[DD-r²SCAN] monoclinic hafnium oxide in P2_1/c, sulfur-vacancy pair (SO–VO), at O sites with 3 Hf neighbors (average 2.08 Å) and 3 Hf neighbors (average 2.08 Å), spin moment 1 μB in the -1 charge state and 0 μB in the -2 charge state (remark: it has rearranged away from the named sites; one charge is never the lowest (negative U)): ε(2-/1-) − E_v = 5.92 eV, E_c − ε(2-/1-) = 0.66 eV
[PBEsol on rescaled r²SCAN geometries] tantalum nitride in Fm-3m, self-supporting film (orientation (100), thickness 0.66 nm), 3 atomic layers thick, [011] transport direction, T = 300 K (remark: not checked against measurements): width-normalized ballistic conductance at ΔE_F = -0.2 eV = 13.0 G₀/nm, width-normalized ballistic conductance at ΔE_F = -0.1 eV = 14.5 G₀/nm, width-normalized ballistic conductance at ΔE_F = +0.1 eV = 14.9 G₀/nm, width-normalized ballistic conductance at ΔE_F = +0.2 eV = 14.1 G₀/nm
[r2SCAN meta-GGA] silica in P3_121, brittle cleavage parallel to the (01-12) crystallographic plane, α-quartz, cut through a 0.23 Å interplanar gap, terminations O and Si (remark: the indices depend on the axes' setting, which may be turned 180° about c from the usual one): number of broken bonds per unit area = 8.1 per nm², longitudinal elastic constant normal to the plane = 125 GPa
[ωB97M-V//r²SCAN+rVV10] hydroxylated alpha-Al2O3(0001) (5.1 terminal and 5.1 bridging OH per nm²), reaction O-H* + SiH3(NiPr2) → O-SiH3* + HNiPr2 (first ligand exchange), 1.37 nm² supercell (remark: not checked against measurements): adsorption energy before reaction, E(adsorbed) − E(separated) = -0.76 eV, reaction energy ΔE, separated reactants → separated products = -0.86 eV, product-complex energy relative to the separated reactants (products adsorbed, not yet desorbed) = -1.36 eV, energy required to desorb the gaseous product = 0.50 eV
[DFT (PBEsol)] Cu_1 on Os(0001) (remark: the same calculation in r2SCAN+rVV10 missed its lab check on metal adatoms): E_ads (vs. isolated atom, negative = bound) = -3.816 eV
[RPBE ΔSCF on r²SCAN+rVV10 geometries] Ir(111) slab with a p(2×2) array of O adatoms in threefold fcc positions (¼ monolayer), surface Ir atom (bonded to 9 Ir, and to Br of the adsorbate; 1.2 Å below the adsorbate-free surface's top heavy atom; one of 2 alike) beside intact adsorbed SiBr4, surface coverage 0.98 nm⁻² (remark: its lab check passed, but had no case like this; at best metastable, as a reacted form is lower): Ir 4f7/2 core-level binding energy relative to E_F (calibrated against one experimental peak) = 60.47 eV, E_B(Ir 4f7/2) − E_B(substrate Ir 4f7/2) = -0.34 eV
[PBEsol ΔSCF on r²SCAN geometries] 4H-SiC in P63mc, interstitial W, 4H polytype, charge +4, atom: C with 1 W at 1.87 Å and 3 Si at 1.89 to 2.06 Å, 1.9 Å from the defect (remark: such values missed their lab check; less sure, as charge may have moved towards the hole): C 1s binding energy shift with respect to the corresponding site in the pristine bulk = 2.69 eV, C 1s binding energy minus its site-averaged value in the defect-free lattice = 2.66 eV
[rev-vdW-DF2] elementary step *CH2CCHC(CH2)OH → *CH2CCHC(CH2)O + *H on the Ni/Si-terminated (010) facet of NiSi in the cell setting with b < a < c: d(O–H) at the transition state for the bond being cleaved = 1.21 Å, TS imaginary mode frequency with a frozen slab (absolute value) = 1196 cm^-1, net adsorbate charge at the transition state from Bader analysis = -1.80 e, ZPE(TS) − ZPE(reactant state) = -0.19 eV